First-principles data

- Si(CH$_3$)$_3$(OC(CF$_3$)(CHC(CF$_3$)(O))) on Ru(0001): rev-vdW-DF2 shortest O-Ru distance (adsorbate O, surface Ru) 2.14 Å, shortest C-Ru distance (adsorbate C, surface Ru) 2.13 Å, r$_{max}$(C–Si), adsorbate-internal bonds 1.87 Å, Si–O bond length in the adsorbate 1.74 Å, r$_{max}$(O–C), adsorbate-internal bonds 1.42 Å, max. C-C bond length (adsorbate) 1.53 Å